Calculated properties

Task: estimate the r²SCAN result for a Zn atom (bonded to 4 O at 1.96 to 2.01 Å) in amorphous InGaZnO$_{4}$ quenched at 3 K/ps (non-defective cell, melt-quench realization 7) (remark: such values missed their lab check; a learned potential made the glass).
Answer: nuclear quadrupole coupling constant C_Q of ⁶⁷Zn -17.4 MHz and quadrupolar asymmetry 0.21

Task: estimate the HSE06 on r2SCAN geometries result for a Zn atom (bonded to 4 O; 2.34 Å from the defect) at interstitial H (charge +1; as a hydroxyl; nearest metals Zn at 2.3 Å, In at 2.6 Å, In at 2.7 Å, In at 2.9 Å and In at 2.9 Å) in amorphous oxide with a metal composition of In:Ga:Zn = 2:1:1 (remark: such values missed their lab check; a learned potential made the glass).
Answer: nuclear quadrupole coupling constant C_Q of ⁶⁷Zn -18.0 MHz

Task: estimate the r²SCAN result for a Zn atom (with a share of the trapped electrons; neighbours O at 1.92, 1.99 and 2.13 Å; nearest metal Zn at 2.39 Å; 1.83 Å from the defect) at an O vacancy holding one H (charge -1; as H on metal; the missing O was bonded to 1 In and 3 Zn; nearest metals Zn at 1.5 Å, Zn at 1.7 Å, Zn at 1.8 Å, Zn at 2.6 Å and Zn at 2.9 Å) in a-InZnO (In:Zn = 1:3) (remark: such values missed their lab check; a learned potential made the glass; metals trap two of the electrons, and in HSE06 such forms are almost never as stable as charge +1).
Answer: nuclear quadrupole coupling constant C_Q of ⁶⁷Zn 24.8 MHz and quadrupolar asymmetry 0.67

Q: What does r²SCAN give for a Zn atom (bonded to 4 O at 1.92 to 2.08 Å) in amorphous oxide with a metal composition of In:Ga:Zn = 1:1:4 (non-defective cell, melt-quench realization 2) (remark: such values missed their lab check; a learned potential made the glass)?
A: The nuclear quadrupole coupling constant C_Q of ⁶⁷Zn is 29.6 MHz and the quadrupolar asymmetry is 0.80.

Task: estimate the r²SCAN result for a Zn atom (bonded to 4 O; 3.20 Å from the defect) at interstitial H (charge -1; as a hydroxyl; nearest metals Zn at 2.2 Å, In at 2.4 Å, In at 2.6 Å, Ga at 2.7 Å and Zn at 3.2 Å) in amorphous oxide with a metal composition of In:Ga:Zn = 4:1:1 (remark: such values missed their lab check; a learned potential made the glass; the structure isn't a minimum in HSE06; metals trap two of the electrons, and in HSE06 such forms are almost never as stable as charge +1; includes a lasting rearrangement of the glass).
Answer: nuclear quadrupole coupling constant C_Q of ⁶⁷Zn 26.6 MHz and quadrupolar asymmetry 0.43

Q: What does LAK on r2SCAN geometries give for a Zn atom (with a share of the trapped electrons; neighbours O at 1.88 and 2.07 Å; nearest metal Zn at 2.54 Å; 4.51 Å from the defect) at interstitial H (charge -1; as a hydroxyl; nearest metals Zn at 2.4 Å, Zn at 2.4 Å, Zn at 2.6 Å, Zn at 2.6 Å and Zn at 3.3 Å) in a-GaZnO (Ga:Zn = 1:5) (remark: such values missed their lab check; a learned potential made the glass; it may ionize in a larger cell; metals trap two of the electrons, and in HSE06 such forms are almost never as stable as charge +1; includes a lasting rearrangement of the glass; the sign means little, as η is near 1)?
A: The nuclear quadrupole coupling constant C_Q of ⁶⁷Zn is 39.6 MHz and the quadrupolar asymmetry is 0.88.

Task: estimate the r²SCAN result for a Zn atom (bonded to 4 O; 3.69 Å from the defect) at an O vacancy holding one H (charge -1; as H on metal; the missing O was bonded to 1 In and 3 Zn; nearest metals In at 1.9 Å, Zn at 1.9 Å, Zn at 2.3 Å, Zn at 2.4 Å and Zn at 3.6 Å) in a-InZnO (In:Zn = 1:2) (remark: such values missed their lab check; a learned potential made the glass; it may ionize in a larger cell; metals trap two of the electrons, and in HSE06 such forms are almost never as stable as charge +1).
Answer: nuclear quadrupole coupling constant C_Q of ⁶⁷Zn -19.9 MHz and quadrupolar asymmetry 0.65

Task: estimate the LAK on r2SCAN geometries result for a Zn atom (bonded to 4 O; to 5 O without the defect; 3.58 Å from the defect) at interstitial H (charge +1; as a hydroxyl; nearest metals Zn at 2.4 Å, In at 2.7 Å, Ga at 2.8 Å, In at 2.8 Å and Zn at 3.0 Å) in amorphous oxide with a metal composition of In:Ga:Zn = 5:1:3 (remark: such values missed their lab check; a learned potential made the glass).
Answer: nuclear quadrupole coupling constant C_Q of ⁶⁷Zn 15.6 MHz

Q: What does r²SCAN give for a Zn atom (with a share of the trapped electrons; neighbours O at 2.00, 2.11 and 2.21 Å; nearest metal Zn at 2.50 Å; 1.53 Å from the defect) at an O vacancy (charge 0; the missing O was bonded to 1 Ga and 3 Zn; nearest metals Zn at 1.5 Å, Zn at 1.6 Å, Zn at 1.9 Å, Ga at 2.6 Å and Zn at 3.1 Å) in amorphous oxide with a metal composition of In:Ga:Zn = 1:3:6 (remark: such values missed their lab check; a learned potential made the glass; includes a lasting rearrangement of the glass)?
A: The nuclear quadrupole coupling constant C_Q of ⁶⁷Zn is 22.4 MHz and the quadrupolar asymmetry is 0.84.

Task: estimate the HSE06 on r2SCAN geometries result for a Zn atom (bonded to 4 O; 3.73 Å from the defect) at interstitial H (charge +1; as a hydroxyl; nearest metals Zn at 2.4 Å, Zn at 2.4 Å, In at 2.5 Å, Zn at 2.8 Å and In at 2.9 Å) in amorphous In-Ga-Zn oxide (In:Ga:Zn = 5:1:6) (remark: such values missed their lab check; a learned potential made the glass).
Answer: nuclear quadrupole coupling constant C_Q of ⁶⁷Zn -13.3 MHz

Q: What does LAK on r2SCAN geometries give for a Zn atom (bonded to 4 O; 2.92 Å from the defect) at interstitial H (charge -1; as a hydroxyl; nearest metals Zn at 2.4 Å, Zn at 2.4 Å, Zn at 2.6 Å, Zn at 2.8 Å and Zn at 2.9 Å) in a-InZnO (In:Zn = 1:5) (remark: such values missed their lab check; a learned potential made the glass; it may ionize in a larger cell; metals trap two of the electrons, and in HSE06 such forms are almost never as stable as charge +1; includes a lasting rearrangement of the glass)?
A: The nuclear quadrupole coupling constant C_Q of ⁶⁷Zn is -28.7 MHz.

Q: What does r2SCAN with semicore states give for a Zn atom (bonded to 4 O at 1.88 to 2.03 Å) in amorphous oxide with a metal composition of In:Ga:Zn = 4:2:3 (non-defective cell, melt-quench realization 2) (remark: such values missed their lab check; a learned potential made the glass)?
A: The nuclear quadrupole coupling constant C_Q of ⁶⁷Zn is 21.5 MHz.

Task: estimate the LAK on r2SCAN geometries result for a Zn atom (bonded to 4 O; 3.23 Å from the defect) at an O vacancy holding one H (charge +1; as H on metal; the missing O was bonded to 1 In, 1 Ga and 1 Zn; nearest metals Ga at 1.6 Å, In at 2.1 Å, Zn at 2.4 Å, Zn at 3.2 Å and Zn at 3.3 Å) in amorphous oxide with a metal composition of In:Ga:Zn = 1:1:2 (remark: such values missed their lab check; a learned potential made the glass; the sign means little, as η is near 1).
Answer: nuclear quadrupole coupling constant C_Q of ⁶⁷Zn 33.5 MHz

Q: What does r2SCAN with semicore states give for a Zn atom (bonded to 4 O at 1.94 to 2.11 Å) in amorphous oxide with a metal composition of In:Ga:Zn = 2:1:2 (non-defective cell, melt-quench realization 3) (remark: such values missed their lab check; a learned potential made the glass)?
A: The nuclear quadrupole coupling constant C_Q of ⁶⁷Zn is -23.8 MHz.

Q: What does r2SCAN with semicore states give for a Zn atom (bonded to 5 O at 2.01 to 2.10 Å) in amorphous In-Ga-Zn oxide (In:Ga:Zn = 3:1:1) (defect-free, quenched sample 4) (remark: such values missed their lab check; a learned potential made the glass)?
A: The nuclear quadrupole coupling constant C_Q of ⁶⁷Zn is 8.4 MHz.

Q: What does LAK on r2SCAN geometries give for a Zn atom (bonded to 4 O; 2.74 Å from the defect) at interstitial H (charge -1; as a hydroxyl; nearest metals Ga at 2.4 Å, Zn at 2.5 Å, Zn at 2.5 Å, Zn at 2.7 Å and Ga at 2.7 Å) in amorphous oxide with a metal composition of In:Ga:Zn = 1:3:2 (remark: such values missed their lab check; a learned potential made the glass; metals trap two of the electrons, and in HSE06 such forms are almost never as stable as charge +1; includes a lasting rearrangement of the glass; the sign means little, as η is near 1)?
A: The nuclear quadrupole coupling constant C_Q of ⁶⁷Zn is 8.4 MHz.